Computed values

NbNiGe (#139) by r²SCAN-L (remark: doubtful: it includes the strain energy of another functional's geometry) => formation energy -0.42 eV atom⁻¹
Rh$_2$CoRu$_5$Ni$_4$ (#8) by HSE06 (remark: doubtful: it includes the strain energy of another functional's geometry) => formation energy 0.08 eV atom⁻¹
Cr$_2$InCl$_6$ (#162) by r2SCAN => formation energy -1.33 eV atom⁻¹
Mg$_3$CoF$_8$ (#12) by r2SCAN => formation energy -3.48 eV atom⁻¹
CaPd$_2$PAs (#107) by PBEsol => formation energy -0.84 eV atom⁻¹
BeNa$_2$SiSe$_4$ (#82) by PET-OMat-S (machine-learned potential) => formation energy -0.83 eV atom⁻¹
Bi$_3$SbS$_2$Te$_4$ (#6), two-dimensional (2D) nanosheet, 1 layer by LDA (remark: doubtful: it includes the strain energy of another functional's geometry) => formation energy -0.18 eV atom⁻¹
CoPt$_3$Se$_6$ (#148) by r2SCAN => formation energy -0.27 eV atom⁻¹
BaZnAl$_3$ (#119) by PBEsol => formation energy -0.23 eV atom⁻¹
RuPd5GeSi2 (Amm2) by PBEsol => formation energy -0.57 eV atom⁻¹
CaYO4 (Cm) by HSE06 (remark: doubtful: it includes the strain energy of another functional's geometry) => formation energy -2.29 eV atom⁻¹
AgSbGa$_2$S$_5$ (#156), two-dimensional (2D) nanosheet, 1 layer by PET-OMat-S+D3(BJ) (machine-learned potential) => formation energy -0.44 eV atom⁻¹